Computed values

SiGe2N4 (I-42d) was studied in PET-OMat-S (machine-learned potential), where its volume per atom equals 11.0 Å³/atom.
CaZn2AsBi (P3m1) was studied in DFT (PBEsol), where its volume per atom equals 23.4 Å³/atom.
Within DFT (PBE), KInBr2 (P-3m1) is found to have a D_calc of 3.449 g cm⁻³, a mean nearest-neighbour (NN) spacing of 3.351 Å, a length of lattice vector a of 4.641 Å, a c-axis lattice parameter of 8.098 Å and a mean bond length between the In site and its 6 nearest neighbours of 3.372 Å.
Cd7S5Se2 (R3m) was studied in Stillinger-Weber (force field), where its softest optical mode frequency at q = 0 (negative if unstable) equals 35.68 cm⁻¹.
Within r2SCAN meta-GGA, InGaO3 (R3c) is found to have an E_f of -1.93 eV/atom.
SnGe3Se2Te2 (Pm) was studied in rVV10, where its length of lattice vector a equals 4.615 Å, its b lattice parameter equals 4.183 Å, its c-axis lattice parameter equals 11.80 Å, its D_calc equals 5.468 g cm⁻³, its mean nearest-neighbour (NN) spacing equals 2.741 Å and its ∠(a, c) of the conventional cell equals 90.85 degrees.
InGa3B4O12 (R32) (-2.4% (0001) biaxial strain, out-of-plane dimension fixed) was studied in DFT (PBE), where its mean nearest-neighbour (NN) spacing equals 1.496 Å, its shortest O–neighbor distance in the first coordination shell equals 1.353 Å and its first-shell O bond distance (max.) equals 1.377 Å.
Within HSE06@PBE, NaLiNb2O6 (R3) is found to have a theoretical band-gap energy of 6.02 eV.
Within HSE06@PBE, ZnO (biaxial ε_∥ = +0.75%, (0001) plane) is found to have a theoretical minimum direct band gap of 2.582 eV. As measured, unstrained ZnO (P63mc) has a band gap of 3.35 eV (300 K).
Within HSE06 hybrid DFT, Sr2ZrTiO6 (I4/m) is found to have a theoretical band-gap energy of 4.26 eV.
TiNb2N3 (Immm) was studied in DFT (PBE), where its bulk modulus K equals 298 GPa.
Within SCAN, Al2CS (P3m1) (-2.4% biaxial strain in the (11-20) plane) is found to have an electron band mass of 0.38 m0.